ordered In₀.₄Ga₀.₆As₀.₈Sb₀.₂ (space group Cm, monoclinic), using the In₂Al₃As₄Sb cell parameters by r²SCAN -> lowest zone-center optical phonon frequency (negative if imaginary) 51.18 cm^-1
AlBN2 (space group Pmc21), at 6 GPa by LDA -> cell volume per atom 7.7 Å^3/atom
LaYV2O8 (space group I-4), -3% biaxial strain in the (100) plane by mBEEF -> calculated band-gap energy 3.11 eV
IrBiP (iridium bismuth phosphide) (space group P2₁/c, monoclinic) by MS2 -> calculated band-gap energy 0.23 eV
C15 ZrCo₂, -0.8% [001] uniaxial strain by MS2 -> D(E) averaged from about 0.2 eV below to about 0.2 eV above EF 1.240 states/eV per atom, energy difference ΔE with respect to the unstrained lattice 0.586 meV/atom, uniaxial stress (+ tensile, − compressive) -1.740 GPa
Nb₂V₃Fe intermetallic (space group R-3m, rhombohedral), under biaxial strain of +1.5% in the (0001) plane by SevenNet-l3i5 (machine-learned potential) -> cell volume per atom 14.7 Å^3/atom
MoCu₂Au₂ intermetallic (space group P-3m1, trigonal) by GGA-PBEsol -> D(E) averaged from about 0.2 eV below to about 0.2 eV above EF 0.533 states/eV per atom
Ni₃InSn₂ intermetallic (space group R32, rhombohedral) by GGA-PBEsol -> calculated band-gap energy 0.00 eV